First-principles data

Formula, Space group, Theory, Result
Ca6Sn2NSe, Fm-3m, r2SCAN+rVV10, reflectance at a wavelength of 450 nm 35 %; reflectance at a wavelength of 550 nm 40 %; reflectance at a wavelength of 633 nm 33 %; reflectance at a wavelength of 650 nm 32 %
Bi2Sr2Te5, P-3m1, r2SCAN+rVV10 shifted to the HSE06 gap, "refractive index perpendicular to the c axis at 589 nm 4.73; n (E ∥ c, λ = 589 nm) 4.17"